We ran r2SCAN meta-GGA on InAlBN3 (P3m1) and found that its harmonic mean of the directional hole effective masses is 0.662 m_e.
We ran DFT (PBE) on BaAl₂ZrO₆ (R32, #155) (at 4.5 GPa) and found that its harmonic mean of the directional hole effective masses is 1.043 m_e.
We ran GFN1-xTB (tight binding) on Si₅GeN₈ (Pm, #6) (+1.5% biaxial strain in the (001) plane) and found that its harmonic mean of the directional hole effective masses is 1.834 m_e, its strain energy per atom is 5.113 meV/atom and its average in-plane stress (tensile positive) is 4.662 GPa.
We ran AM05 on Ge3Si13 (Cm) (+2% uniaxial strain along [100]) and found that its harmonic mean of the directional hole effective masses is 0.173 m_e.
When GeO (Cmc2₁, #36) (at 4 GPa) is calculated with GLLB-SC, the harmonic mean of the directional hole effective masses is 1.248 m_e.
When Al₆AsP₂Sb₃ (Cm, #8) (+1.6% uniaxial strain along [001]) is calculated with rSCAN, the harmonic mean of the directional hole effective masses is 0.230 m_e.
We ran PBE+D3+SOC on PbFCl-type SrFBr (+3.6% shear strain between [001] and [110]) and found that its harmonic mean of the directional hole effective masses is 1.144 m_e.
We ran DFT-LDA on BaCaW₂O₈ (I-4, #82) (on the lattice of BaSrW2O8) (remark: doubtful) and found that its harmonic mean of the directional hole effective masses is 2.401 m_e.